Computed values

PBEsol predicts that a neutral N interstitial defect (Nᵢ) in rhombohedral Al₃C₃Zn (R3m) (28 atoms/cell) has an electronic density of states near the Fermi level (within about 0.4 eV) of 0.222 states/eV per atom.
PBEsol gives a neutral N vacancy defect (v_N) in hexagonal HfMoN₂ (P6̄m2) (36 atoms/cell) an electronic density of states near the Fermi level (within about 0.4 eV) of 0.454 states/eV per atom.
PBE predicts that an As-on-Si substitution (As_Si) in fluorite-type CoSi₂ (Fm3̄m) (1/16 substitution) has an electronic density of states near the Fermi level (within about 0.4 eV) of 0.309 states/eV per atom.
r2SCAN gives a neutral Nb-on-Ti antisite in TiNbSi4 (Amm2) (30-atom cell) an electronic density of states near the Fermi level (within about 0.4 eV) of 0.384 states/eV per atom.
PBEsol predicts that a neutral Ta vacancy defect (v_Ta) (next to 12 Co, 3 Nb and 1 Ti) in trigonal Co₈NbTa₂Ti (P3m1) (36 atoms/cell) has an electronic density of states near the Fermi level (within about 0.4 eV) of 1.365 states/eV per atom, a DOS spin polarization near EF of -9.58 % and a largest on-site spin moment of 0.647 μ_B.
PBE predicts that Nb substituting for Ta in TaWS3Se (P3m1) (1 in 4) has an electronic density of states near the Fermi level (within about 0.4 eV) of 0.347 states/eV per atom.
r2SCAN+rVV10 gives ZrMo2S6 (Cm) an electronic density of states near the Fermi level (within about 0.4 eV) of 0.456 states/eV per atom.
LDA predicts that a P-on-C substitution (P_C) in cubic CTi (1/16 substitution) has an electronic density of states near the Fermi level (within about 0.4 eV) of 0.192 states/eV per atom.
rVV10 gives a neutral Ti-on-Ga antisite in TiGa3 (Pm-3m) (32-atom cell) an electronic density of states near the Fermi level (within about 0.4 eV) of 0.522 states/eV per atom.
PBE gives a N-on-C substitution (N_C) (site 3 of 5) in monoclinic C₈Hf₇Zr (C2/m) (with 12.5% nitrogen) an electronic density of states near the Fermi level (within about 0.4 eV) of 0.152 states/eV per atom.
PBE gives tetragonal LiRh₂Si₂ (P4/mbm) an electronic density of states near the Fermi level (within about 0.4 eV) of 0.264 states/eV per atom.
optB88-vdW gives monoclinic Se₄TiZr (P2/m) (biaxially strained by +2.4% in the (100) plane) an electronic density of states near the Fermi level (within about 0.4 eV) of 0.228 states/eV per atom.
TPSS gives YNi4B (P6/mmm) an electronic density of states near the Fermi level (within about 0.4 eV) of 0.552 states/eV per atom.
MS2 gives As substituting for S (site 2 of 3) in Pt2S3Te (P3m1) (1 in 12) an electronic density of states near the Fermi level (within about 0.4 eV) of 0.251 states/eV per atom.
LDA predicts that KLaFeTaO6 (P4mm) (remark: not the ground state) has an electronic density of states near the Fermi level (within about 0.4 eV) of 0.322 states/eV per atom, a DOS spin polarization near EF of -50.54 % and a largest on-site spin moment of 2.376 μ_B.
rev-vdW-DF2 predicts that a neutral Pt vacancy defect (v_Pt) (next to 12 Pt) in rhombohedral OsPt₄ (R3̄m) (35 atoms/cell) has an electronic density of states near the Fermi level (within about 0.4 eV) of 1.139 states/eV per atom.
PBEsol predicts that monoclinic AsBiCu₄P₂S₄ (Pm) has an electronic density of states near the Fermi level (within about 0.4 eV) of 0.121 states/eV per atom and an E_mix (ref. Cu₄BiAs₃S₄ and Cu₄BiP₃S₄, both Pm) of 4.346 meV/atom.
MS2 predicts that a neutral H interstitial defect (Hᵢ) in orthorhombic AlCuNb₂ (Pmmm) (32 atoms/cell) has an electronic density of states near the Fermi level (within about 0.4 eV) of 0.561 states/eV per atom.
PBE predicts that monoclinic AsNiSe₃ (C2/m) has an electronic density of states near the Fermi level (within about 0.4 eV) of 0.576 states/eV per atom.
PBEsol predicts that MgPtO2 (R-3m) has an electronic density of states near the Fermi level (within about 0.4 eV) of 0.730 states/eV per atom.
PBE+D3(BJ) gives an Al-on-Ir substitution (Al_Ir) in monoclinic IrTe₂ (C2/m) (25% Al doping, +0.75% biaxial strain in the (112̄0) plane) an electronic density of states near the Fermi level (within about 0.4 eV) of 0.514 states/eV per atom.
PBE predicts that an Al-on-Ge substitution (Al_Ge) (3-fold site) in trigonal CGe₂Si (P3m1) (1/18 substitution) has an electronic density of states near the Fermi level (within about 0.4 eV) of 0.140 states/eV per atom.
PBEsol+D3(BJ) gives SrAuSi3 (I4mm) an electronic density of states near the Fermi level (within about 0.4 eV) of 0.270 states/eV per atom.
PBE predicts that a neutral S vacancy defect (v_S) (site 2 of 5) in trigonal Hf₂S₅SeTa (P3m1) (36 atoms/cell) has an electronic density of states near the Fermi level (within about 0.4 eV) of 0.368 states/eV per atom.